Calculated properties

revPBE run on AgCu2Sn [Pmm2] (remark: doubtful: it includes the strain energy of another functional's geometry) finished: formation energy = 0.10 eV per atom
r²SCAN+D3(BJ)-ATM run on Sn3ZnO4 [Pmm2] finished: formation energy = -1.33 eV per atom
GGA-PBE run on rutile-type iridium dioxide finished: formation energy = -0.79 eV per atom; vs lab value: formation enthalpy = -57.4 kcal/mol (298 K)
MACE-MPA-0 (machine-learned potential) run on Rb2H4ZnCdO2I6 [P1] finished: formation energy = -1.15 eV per atom
GGA-PBEsol run on PtPdGe2 [Pmn21] finished: formation energy = -0.52 eV per atom
PET-OMat-S (machine-learned potential) run on Fe2CoCu [Pmmm] finished: formation energy = 0.08 eV per atom
GGA-PBE run on Y2LuScO6 [R3] (remark: doubtful: it includes the strain energy of another functional's geometry) finished: formation energy = -3.46 eV per atom
GGA-PBE run on defect pyrochlore CsW2O6 finished: formation energy = -2.17 eV per atom
PBE+D3 run on ordered In0.5Ga0.5Se [Pmn21] (remark: doubtful: it includes the strain energy of another functional's geometry) finished: formation energy = -0.57 eV per atom
GGA-PBE run on quartz-type germanium oxide finished: formation energy = -1.61 eV per atom; vs lab value: formation enthalpy = -551 kJ/mol, or -1.904 eV/atom (hexagonal, 298 K)
GGA-PBE run on Ge2Hf3SiN8 [Pm] (remark: doubtful: it includes the strain energy of another functional's geometry) finished: formation energy = -0.85 eV per atom
GGA-PBEsol run on W2Mo2Se6TeS, free-standing 2D crystal finished: formation energy = -0.61 eV per atom
r²SCAN run on ordered W0.5Mo0.5Si2 [P21/m] finished: formation energy = -0.38 eV per atom
r²SCAN run on AlBN2 [Pmc21] finished: formation energy = -1.21 eV per atom
rev-vdW-DF2 run on Sc2O3 (scandium(III) oxide) [C2/m] (remark: doubtful: it includes the strain energy of another functional's geometry) finished: formation energy = -3.72 eV per atom; vs lab value: Sc2O3 (cubic, Ia-3): formation enthalpy = -1908 kJ/mol (298 K)
LDA run on alpha-SnO [P4/nmm] (remark: doubtful: it includes the strain energy of another functional's geometry) finished: formation energy = -1.57 eV per atom; vs lab value: formation enthalpy = -280.7 kJ/mol, or -1.455 eV/atom (298 K)
LDA run on Al2NP [R3m] (remark: doubtful: it includes the strain energy of another functional's geometry) finished: formation energy = -0.85 eV per atom
r²SCAN run on HfZrTiGeO8 [I-4] finished: formation energy = -3.18 eV per atom
GGA-PBEsol run on Hf2ScN3 [Immm] finished: formation energy = -2.08 eV per atom
AM05 run on Rb2N2O3Se3 [Pm] finished: formation energy = -0.58 eV per atom
r²SCAN run on RbAgF3 [I4/mcm] finished: formation energy = -2.09 eV per atom
GGA-PBEsol run on NaLiNb2O6 [R3] (remark: doubtful: it includes the strain energy of another functional's geometry) finished: formation energy = -2.59 eV per atom
GGA-PBEsol run on Hf2CN [P-3m1] finished: formation energy = -1.31 eV per atom
PBE+D3(BJ) run on ordered In0.5Ga0.5Sb [P3m1] (remark: doubtful: it includes the strain energy of another functional's geometry) finished: formation energy = -0.04 eV per atom